Li$_2$Ga$_2$Se$_3$Te (space group C2, no. 5), -2% biaxial strain parallel to (010) / r2SCAN meta-GGA / lattice constant a 12.24 Å / lattice constant b 6.063 Å / lattice constant c 5.942 Å / density 4.404 g/cm³ / mean distance to the nearest neighbour 2.461 Å / shortest distance from Li to its first shell of neighbours 2.523 Å
Cd2Hg2ZnSe5 (space group R3m), +1.2% biaxial strain in the (10-10) plane / r2SCAN meta-GGA / lattice constant a 4.251 Å / lattice constant c 53.32 Å / density 6.406 g/cm³ / mean distance to the nearest neighbour 2.606 Å / shortest distance from Hg to its first shell of neighbours 2.662 Å / longest distance from Hg to its first shell of neighbours 2.674 Å